DFT results

We ran DD-PBE0 on r²SCAN+rVV10 geometries on Na-doped KTaO₃ perovskite (6 Na replacing K per 8 f.u.) (one quasi-random cell, stress-free, space group P42mc) (remark: not checked against measurements) and found that its calculated band gap is 4.12 eV.
We ran r²SCAN+rVV10 on layered hexagonal (held flat) GaN with Be on 16.7% of the cation sites and Ti on 16.7% of the cation sites (stress-free, one quasi-random Ga32Be8Ti8N48 cell) (remark: the same calculation in HSE06 missed its lab check) and found that its calculated band gap (counting any defect levels) is 1.01 eV.
When polar orthorhombic (Pca21) HfO2 with Sn on 6.25% of the cation sites ((001) film at 0% biaxial strain, one quasi-random Hf30Sn2O64 cell, uniform polarization reversal with oxygen crossing the cation planes, through Pbcm) is calculated with HSE06 on r²SCAN+rVV10 geometries, the calculated band gap (at the transition state) is 5.49 eV.
We ran HSE06 on r²SCAN+rVV10 geometries on wurtzite GaN with 8.33% Sr and 8.33% Ge on the cation sublattice (stress-free, one quasi-random Ga40Sr4Ge4N48 cell, lowest unconstrained path found for polarization reversal in 48 formula units) and found that its calculated band gap (at the transition state) is 2.38 eV.
We ran DFT (r2SCAN) on polar orthorhombic (Pca21) HfO₂ with Ba on 6.25% of the cation sites and compensating vacancies on 3.12% of the O sites (clamped to the polar phase's (001) plane at -2% biaxial strain, in its own lowest orientation, one quasi-random Hf30Ba2O62 cell) (remark: not checked against measurements) and found that its calculated band gap (counting any defect levels) is 4.46 eV.
When wurtzite AlN with 8.33% Be and 8.33% Ti on the cation sublattice (stress-free, one quasi-random Al40Be4Ti4N48 cell, lowest unconstrained path found for polarization reversal in 48 formula units) is calculated with HSE06 on r²SCAN+rVV10 geometries, the calculated band gap (at the transition state) is 3.19 eV.
When polar Pca2₁ HfO₂ with cation-site Sc and anion-site H fractions of 6.25% and 3.12% respectively (stress-free, one quasi-random Hf30Sc2O62H2 cell) is calculated with HSE06 on r²SCAN+rVV10 geometries (remark: not checked against measurements), the calculated band gap (counting any defect levels) is 5.93 eV.
We ran HSE06 on r²SCAN+rVV10 geometries on P21/c ZrO₂ co-doped with 6.25% Nb on the cation sublattice and 3.12% N on the anion sublattice (stress-free, one quasi-random Zr30Nb2O62N2 cell) (remark: not checked against measurements) and found that its calculated band gap (counting any defect levels) is 4.42 eV.
We ran r²SCAN+rVV10 on antipolar orthorhombic (Pbca) HfO2 with Ti on 12.5% of the cation sites (clamped to the polar phase's (111) plane at -2% biaxial strain, in its own lowest orientation, one quasi-random Hf28Ti4O64 cell) (remark: not checked against measurements) and found that its calculated band gap (counting any defect levels) is 3.43 eV.
When a BP/WSSe heterobilayer (BP above, WSSe ordered Se–W–S bottom to top) in the AbA Ba stacking (sites lettered from the bottom, anions in capitals, strained to a common lattice) is calculated with optB86b-vdW (remark: not checked against measurements), the calculated band gap is 0.98 eV.
We ran HSE06 on r²SCAN+rVV10 geometries on HfO₂ (polar orthorhombic, No. 29) doped with Sr and Ta on 3.12% and 6.25% of the cation sites respectively (stress-free, one quasi-random Hf29Ta2SrO64 cell, uniform polarization reversal with the polar and spacer layers swapping roles) (remark: another path to the same state is lower) and found that its calculated band gap (at the transition state) is 5.77 eV.
When AlN with dual cation substitution by Mg (25%) and Sn (25%) in the layered-hexagonal (h-BN-type) phase, layers held planar (stress-free, one quasi-random Al24Mg12Sn12N48 cell) is calculated with HSE06 on r²SCAN+rVV10 geometries (remark: this method missed its lab check), the calculated band gap (counting any defect levels) is 1.91 eV.
When P21/c Hf₀.₅Zr₀.₅O₂ co-doped with 3.12% Sc on the cation sublattice and 1.56% H on the anion sublattice (stress-free, one quasi-random Zr16Hf15ScO63H cell) is calculated with HSE06 on r²SCAN+rVV10 geometries (remark: not checked against measurements), the calculated band gap (counting any defect levels) is 5.42 eV.
We ran DFT (r2SCAN) on Zn/Hf co-doped rocksalt Al₀.₇₅Sc₀.₂₅N with 8.33% Zn and 8.33% Hf on the cation sites (stress-free, one quasi-random Al28Sc12Hf4Zn4N48 cell) (remark: the same calculation in HSE06 missed its lab check) and found that its calculated band gap (counting any defect levels) is 0.97 eV.
We ran HSE06 on r²SCAN+rVV10 geometries on wurtzite AlN with substitutional Ca on 6.25% of cations, charge-compensated by N vacancies on 2.08% of the N sublattice (stress-free, one quasi-random Al45Ca3N47 cell) (remark: this method missed its lab check) and found that its calculated band gap (counting any defect levels) is 2.69 eV.
We ran HSE06 on r²SCAN+rVV10 geometries on antipolar orthorhombic (Pbca) HfO2 with Gd on 6.25% of the cation sites and compensating vacancies on 1.56% of the O sites (clamped to the polar phase's (111) plane at +2% biaxial strain, in its own lowest orientation, one quasi-random Hf30Gd2O63 cell) (remark: not checked against measurements; 4f levels left out) and found that its calculated band gap (counting any defect levels) is 5.65 eV.
We ran HSE06 on r²SCAN+rVV10 geometries on GaN with dual cation substitution by Sr (4.17%) and Si (4.17%) in the layered-hexagonal (h-BN-type) phase, layers held planar (stress-free, one quasi-random Ga44Sr2Si2N48 cell) (remark: this method missed its lab check) and found that its calculated band gap (counting any defect levels) is 2.57 eV.
We ran DFT (PBEsol) on Al-substituted m-phase HfO₂ (P21/c) with an Al cation fraction of 12.5% and a compensating O-vacancy fraction of 3.12% (clamped to the polar phase's (001) plane at -2% biaxial strain, in its own lowest orientation, one quasi-random Hf28Al4O62 cell) (remark: not checked against measurements) and found that its calculated band gap (counting any defect levels) is 3.91 eV.
We ran HSE06 on r²SCAN+rVV10 geometries on (Zn, W):Hf₀.₅Zr₀.₅O₂, antipolar orthorhombic Pbca, Zn/(all cations) = 3.12%, W/(all cations) = 3.12% (stress-free, one quasi-random Hf15Zr15ZnWO64 cell) (remark: not checked against measurements) and found that its calculated band gap (counting any defect levels) is 3.82 eV.
We ran HSE06 on r²SCAN+rVV10 geometries on polar orthorhombic (Pca21) ZrO2 with C on 1.56% of the anion sites and compensating vacancies on 1.56% of the O sites (stress-free, Zr32CO62 cell) (remark: not checked against measurements) and found that its calculated band gap (counting any defect levels) is 3.65 eV.